DFT results

According to HSE06, Li₂GaBS₄ (I4̄) (remark: without LO-TO splitting) has a highest optical phonon frequency at Γ of 654 1/cm.
At the DSH level, Na₃AsSe₄ (I4̄2m) (constrained to the Na₃SbSe₄ lattice) shows a computed direct gap Eg,dir of 3.718 eV.
According to LDA, MoPdNi₂Ge₂ (P4mm) (remark: doubtful: it includes the strain energy of another functional's geometry) has a formation energy of -0.29 eV atom⁻¹.
According to r2SCAN, SrSc₂HfO₆ (P3̄m1) has a formation energy of -3.58 eV atom⁻¹.
At the LDA level, HfZrSnTe6 (P3m1) shows a formation energy of -0.59 eV atom⁻¹.
According to PET-MAD-S 1.6 (machine-learned potential), AgGa3As2S2 (P-4m2) (on the lattice of AgGa3As2Se2) (remark: without LO-TO splitting) has a highest optical phonon frequency at Γ of 312 1/cm.
At the DSH level, Na₂SrPbBr₆ (R3) shows a computed band gap of 6.13 eV.
According to r2SCAN, Nb₄InAlC₂ (P6̄m2) has a formation energy of -0.58 eV atom⁻¹.